First-principles data

| Compound | System | Method | Remark | Result |
|---|---|---|---|---|
| solution-phase equilibrium C4H4O4²⁻ + [Ni(H2O)6]²⁺ ⇌ [Ni(C4H4O4)(H2O)5]⁰ + H2O (solvent: water) | ligand, in any protonation state: succinate | r²SCAN-D4/SMD//B3LYP-D4 with no outer waters | the same calculation in ωB97M-V/SMD missed its lab check; the method's mean absolute error on like measurements is 8.8 log units | log stability constant (log₁₀ K) at 25 °C 15.5 |
| TiH(NH) adsorbed on N/Ti-terminated TiN(100) | - | rev-vdW-DF2 | this method missed its lab check | reaction energy of formation from solid titanium, gaseous NH3 and gaseous H2 -0.25 eV |